Calculated properties

| Crystal | Symmetry | Case | Functional | Result |
|---|---|---|---|---|
| BiCuO₂ (bismuth copper oxide) | Pbca | temperature: 300 | Boltzmann equation in PET-MAD, on a structure that the potential relaxed and DFT didn't | directionally averaged lattice contribution to the thermal conductivity at 300 K (MLFF + BTE) 2.70 W/(m K); phonon thermal conductivity in the direction of highest conductivity at 300 K from Boltzmann transport calculations with an ML potential 3.96 W/(m K); lattice contribution to the thermal conductivity at 300 K, minimized over direction (Boltzmann equation, ML interatomic potential) 1.98 W/(m K); lattice thermal conductivity anisotropy ratio κ_max/κ_min at 300 K (BTE, machine-learned potential) 1.99; directionally averaged lattice thermal conductivity κL of the isotopically pure crystal at 300 K from the phonon BTE with an ML potential 2.72 W/(m K); average phonon linewidth-to-frequency ratio at 300 K from the Boltzmann transport equation with a machine-learned interatomic potential 3.00 % |
| Pd₅Ag₂Au₅ intermetallic | P-4m2 | (100) surface | r2SCAN | surface formation energy 1.4 J/m2 |
| CdTe₃ (cadmium telluride) | Cc | - | r²SCAN+rVV10 | formation energy per atom -0.2 eV atom⁻¹ |
| Mg₂Ti₃WN₆ (magnesium titanium tungsten nitride) | R3m | spin-orbit: if heavy | Ziman's formula (on r²SCAN's electron-phonon coupling, with PBEsol's spin-orbit correction) | (1/ρ)(dρ/dT) of the phonon-limited resistivity at 300 K in r2SCAN with any SOC correction 0.437 % per K |